Simulation summary

Q: What does HSE06 give for the (100) surface of BaMg2AuSi in I4mm (9.1 Å film)?
A: The vacuum work function is 3.12 eV.

Task: estimate the PBEsol result for the MgCuS₂ (112̄0) surface in No. 156 (3.8 Å thick layer).
Answer: vacuum work function 5.49 eV

Q: What does r2SCAN give for the Ti₃Co₂Ga₃ (101̄0) surface in No. 189 (5.7 Å thick layer)?
A: The vacuum work function is 4.27 eV.

Task: estimate the r2SCAN result for the (110) surface of Zr4TiN5 in I4/m (20.1 Å film).
Answer: vacuum work function 2.25 eV

Task: estimate the r2SCAN+SOC result for the (111) surface of La6In2N in Fm-3m (5.8 Å film).
Answer: vacuum work function 2.90 eV

Q: What does r2SCAN+D3(BJ) give for the Sc₂BiSe (101̄0) surface in No. 166 (4.6 Å thick layer) (remark: doubtful)?
A: The vacuum work function is 4.22 eV.

Q: What does PBEsol give for the L12 TiPd₃ (311) surface (4.7 Å thick layer)?
A: The vacuum work function is 4.52 eV.

Q: What does r2SCAN+SOC give for the TaW₃Mo₄ (100) surface in No. 71 (7.9 Å thick layer)?
A: The vacuum work function is 4.14 eV.

Q: What does PBEsol give for the SrGaSi (112̄0) surface in No. 187 (4.2 Å thick layer)?
A: The vacuum work function is 3.47 eV.

Q: What does HISS give for the YIrGe (010) surface in No. 62 (6.4 Å thick layer)?
A: The vacuum work function is 3.97 eV.

Task: estimate the rev-vdW-DF2 result for the HfTa₃C₂As₂ (112̄0) surface in No. 156 (6.6 Å thick layer).
Answer: vacuum work function 4.40 eV

Q: What does LDA give for the CuFe₂S₃ (010) surface in No. 62 (4.8 Å thick layer)?
A: The vacuum work function is 5.04 eV.

Task: estimate the PBEsol result for the Hf₄AuGeN₂ (112̄0) surface in No. 187 (6.4 Å thick layer).
Answer: vacuum work function 3.63 eV

Task: estimate the HSE06 result for the Ag₂Zn₃Ga₂ (100) surface in No. 12 (17.3 Å thick layer).
Answer: vacuum work function 4.20 eV

Task: estimate the PBEsol result for a (010)-oriented slab of Y₃FeAg (thickness ≈ 8 Å, indices referred to the ordered cell, Au substituted for the outermost Ag).
Answer: vacuum work function 2.93 eV

Task: estimate the r2SCAN result for the (100) surface of PtAgCu2 in I4/mmm (8.0 Å film).
Answer: vacuum work function 4.79 eV